Calculated properties

α-O in No. 12, under an applied pressure of 4.5 GPa | r²SCAN+D3(BJ) (remark: without LO-TO splitting) | highest Γ-point phonon frequency 1628 1/cm